DFT (PBEsol) predicts that Co₉Ga₂Zn (P4/mmm) (-4.5% biaxial strain in the (001) plane) has a strain perpendicular to the (001) plane of 6.829 %.
DFT (PBEsol) gives tetragonal SrTiO3 (I4/mcm) (-3% biaxial strain in the (001) plane) a strain perpendicular to the (001) plane of 2.360 %.
DFT (r2SCAN) gives RuRh8 (I4/mmm) (-2% biaxial strain in the (001) plane) a strain perpendicular to the (001) plane of 1.790 %.
hybrid DFT (HSE06) gives ILa₂O₄Yb (P4/mmm) (+1% biaxial strain in the (001) plane) a strain perpendicular to the (001) plane of -0.652 %.
hybrid DFT (HSE06) gives magnesium boron nitride (P4/mmm) (+1% biaxial strain in the (001) plane) a strain perpendicular to the (001) plane of -0.360 %.
DFT (r2SCAN) gives Al₆CaSc (P4/mmm) (-1.5% biaxial strain in the (001) plane) a strain perpendicular to the (001) plane of 0.589 %.
HSE06+D3 gives mercury(I) iodide (I4/mmm) (-2% biaxial strain in the (001) plane) a strain perpendicular to the (001) plane of 0.336 %.
r2SCAN+D3(BJ) gives Br₂Ca₃Fe₂O₅ (I4/mmm) (-1.5% biaxial strain in the (001) plane) a strain perpendicular to the (001) plane of 1.499 %.